Calculated properties

Al(C2H5)(dmap) adsorbed on Al/Cu-terminated η2-CuAl(001) (axes b < c < a), dmap: 1-dimethylamino-2-propoxide; rev-vdW-DF2; change in work function due to adsorption of one adsorbate per 1.48 nm²: -1.21 eV; highest adsorbate normal-mode frequency (harmonic approximation): 3053 cm⁻¹